1. orthorhombic Lu4HfGe2O12 [Pmmn]: HSE06 hybrid DFT theoretical band gap 5.9 eV
2. monoclinic Ni3PtSi4 [P2_1/m]: r2SCAN meta-GGA product of λ and the phonons' mean square energy in r2SCAN 195 meV², logarithmic mean energy of the phonons that couple 20.3 meV
3. HgTiO3 [R3c]: r²SCAN+rVV10 bulk modulus 168 GPa
4. monoclinic Mn2Al15C8 [P2/c]: r2SCAN meta-GGA net magnetic moment 0.0 μB per atom
5. tetragonal SrAg2Si2(103) surface [I4/mmm]: r2SCAN meta-GGA surface energy 1.0 J/m²
6. orthorhombic BaBe8As2P4(107) surface [Immm]: r²SCAN+rVV10 surface energy 0.7 J/m²
7. Y2BiO2 [Cmce], temperature: 300, bands: hse06: Boltzmann transport at a constant relaxation time (r²SCAN's bands fitted to HSE06's, with spin-orbit coupling) Seebeck coefficient without doping at 300 K 16 μV/K
8. cubic LiMgAg6 [Fm-3m], spin-orbit: if heavy: r2SCAN meta-GGA resistivity at 300 K of a square wire 8 nm wide in r2SCAN, with any correction for spin-orbit coupling 14.5 μΩ cm